Crystal & System & Functional & Remark & Result \\
\hline
sinoite (disilicon dinitride oxide) & point defect F_N, at the chemical-potential limit giving the lowest formation energy, Δμ(F) = -4.26 eV, Δμ(N) = -2.29 eV (elemental references) & r2SCAN with HSE06 band edges & an unsure finite-size correction; not checked against measurements & E_form at the VBM (q = -3) 20.34 eV \\
CF3COOH(ads) on bare β-phase Mo2N(001) & not dissociated, surface concentration 0.69E14 cm-2 & r2SCAN+rVV10 & the surface is metastable, as it has a lower form & shortest adsorbate–surface C–Mo distance 2.24 Å; shortest adsorbate–surface O–Mo distance 2.03 Å; largest adsorption-induced change in C-O bond length 0.174 Å; largest C-C bond length change upon adsorption -0.022 Å; largest adsorption-induced change in C-F bond length 0.019 Å \\